DFT results

Task: estimate the r2SCAN+SOC result for NaCaLuH6 (P-6) (-1% biaxial strain in the (0001) plane).
Answer: E_strain 0.810 meV atom⁻¹ and mean in-plane normal stress in the tension-positive convention -1.227 GPa

Task: estimate the rigid-ion Morse (force field) result for tetragonal SrTiO3 (I4/mcm) (-1% uniaxial strain along [100]) (remark: doubtful).
Answer: E_strain 0.972 meV atom⁻¹ and uniaxial stress σ (positive in tension) -2.606 GPa

Task: estimate the r²SCAN result for monoclinic Cu2GeS3 (Cc) (+1.5% biaxial strain in the (001) plane, other dimensions held).
Answer: E_strain 4.989 meV atom⁻¹ and mean in-plane normal stress in the tension-positive convention 2.814 GPa

Q: What does vdW-DF-cx give for Ca4ZnO5 (I4) ([001]–[110] shear strain: +3.6%)?
A: The E_strain is 3.855 meV atom⁻¹ and the shear stress is 2.634 GPa.

Task: estimate the r²SCAN result for RbLiZnF6 (P312) (+1.5% uniaxial strain along [0001], other dimensions held).
Answer: E_strain 0.517 meV atom⁻¹ and uniaxial stress σ (positive in tension) 0.638 GPa

Task: estimate the GFN1-xTB (tight binding) result for PtS (P42/m) (-1.5% uniaxial strain along [110]).
Answer: E_strain 0.653 meV atom⁻¹ and uniaxial stress σ (positive in tension) -0.801 GPa

Q: What does GGA-PBEsol give for rutile SnO2 (uniaxially strained by +1.6% along [110], zero transverse strain)?
A: The E_strain is 3.600 meV atom⁻¹ and the uniaxial stress σ (positive in tension) is 5.788 GPa.

Task: estimate the SevenNet-l3i5 (machine-learned potential) result for PtNi (R-3m) ((11-20) in-plane biaxial strain of -0.5%).
Answer: E_strain 0.726 meV atom⁻¹ and mean in-plane normal stress in the tension-positive convention -1.725 GPa

Q: What does GGA-PBEsol give for ordered Cd0.75Zn0.25Se (Amm2) ([010]–[100] shear strain: +2.4%)?
A: The E_strain is 0.495 meV atom⁻¹ and the shear stress is 0.248 GPa.

Q: What does rigid-ion Morse (force field) give for MgZn2O3 (P3m1) ((0001) in-plane biaxial strain of +4.5%)?
A: The E_strain is 33.74 meV atom⁻¹ and the mean in-plane normal stress in the tension-positive convention is 9.741 GPa.

Task: estimate the SG4 result for HfCu2 (P6/mmm) (+2.25% biaxial strain in the (0001) plane, other dimensions held) (remark: doubtful).
Answer: E_strain 15.43 meV atom⁻¹

Task: estimate the SevenNet-0 (machine-learned potential) result for CuCd2InSe4 (Cm) (+2% biaxial strain in the (010) plane, other dimensions held).
Answer: E_strain 6.560 meV atom⁻¹ and mean in-plane normal stress in the tension-positive convention 1.826 GPa

Task: estimate the r²SCAN result for InAlSb2 (P-4m2) (-1% biaxial strain in the (001) plane).
Answer: E_strain 1.511 meV atom⁻¹ and mean in-plane normal stress in the tension-positive convention -0.777 GPa

Q: What does PBEsol+D3 give for wurtzite ZnS (P63mc) ((10-10) in-plane biaxial strain of -1%)?
A: The E_strain is 1.967 meV atom⁻¹ and the mean in-plane normal stress in the tension-positive convention is -1.549 GPa.

Task: estimate the GGA-PBEsol result for HfZr2C3 (P3m1) (-1.6% biaxial strain in the (0001) plane).
Answer: E_strain 5.725 meV atom⁻¹ and mean in-plane normal stress in the tension-positive convention -3.704 GPa

Q: What does PET-OMAD-S+D3(BJ) (machine-learned potential) give for reidite (ZrSiO4) (I41/a) (+0.8% biaxial strain in the (001) plane)?
A: The E_strain is 1.875 meV atom⁻¹ and the mean in-plane normal stress in the tension-positive convention is 3.873 GPa.

Q: What does GGA-PBEsol give for spinel ZnGa2O4 (uniaxially strained by +3% along [110], zero transverse strain)?
A: The E_strain is 8.734 meV atom⁻¹ and the uniaxial stress σ (positive in tension) is 8.784 GPa.

Task: estimate the r2SCAN+rVV10 result for RbAg2AuS2 (C2/m) ((010) in-plane biaxial strain of +1.6%, no out-of-plane cell relaxation).
Answer: E_strain 1.626 meV atom⁻¹ and mean in-plane normal stress in the tension-positive convention 0.585 GPa

Task: estimate the r²SCAN result for rock-salt YN (Fm-3m) (+0.5% biaxial strain in the (001) plane).
Answer: E_strain 0.852 meV atom⁻¹ and mean in-plane normal stress in the tension-positive convention 1.833 GPa

Task: estimate the r²SCAN result for BeHg3S4 (I-42m) ((001) in-plane biaxial strain of -0.5%).
Answer: E_strain 0.231 meV atom⁻¹ and mean in-plane normal stress in the tension-positive convention -0.332 GPa

Q: What does r2SCAN+D3(BJ) give for Cd4MgS4Se (R3m) ((11-20) in-plane biaxial strain of +2.4%)?
A: The E_strain is 8.100 meV atom⁻¹ and the mean in-plane normal stress in the tension-positive convention is 2.173 GPa.

Task: estimate the r2SCAN+D4 result for K4ZnSb2 (R-3m) ((10-10) in-plane biaxial strain of -1%).
Answer: E_strain 0.875 meV atom⁻¹ and mean in-plane normal stress in the tension-positive convention -0.337 GPa

Q: What does DFT-LDA give for SrMgSe2 (R-3m) (+1.5% biaxial strain in the (0001) plane)?
A: The E_strain is 3.305 meV atom⁻¹ and the mean in-plane normal stress in the tension-positive convention is 1.482 GPa.

Q: What does N12 give for InGa5As3Sb3 (P3m1) (+0.8% biaxial strain in the (0001) plane)?
A: The E_strain is 1.089 meV atom⁻¹ and the mean in-plane normal stress in the tension-positive convention is 0.958 GPa.